SrCaPtAl(112̄0) surface (R3m), 8.6 Å thick | LDA | WF 3.32 eV
vacancy-ordered double perovskite Rb₂PdI₆, cesium at the rubidium position, 1/8 substitution | r2SCAN | cell parameter a 11.36 angstrom | ⟨dNN⟩ (dopant site, 12-fold coordination) 4.054 angstrom | change in average atomic volume 0.611 %
Ru₆Al₅P (Immm), neutral ruthenium vacancy (next to 7 Al, 1 P and 6 Ru), periodic cell with 24 atoms | r2SCAN+D3(BJ)-ATM | near-Fermi-level density of states (DOS, window half-width ≈ 0.4 eV) 0.467 states/eV per atom
Ga₂GeO₅ (Pnnm), iron at the germanium position, 1/4 substitution | HSEsol | calculated E_LUMO − E_HOMO 1.825 eV | net spin magnetic moment per cell 4 Bohr magnetons | maximum spin magnetic moment on a single atom 3.253 Bohr magnetons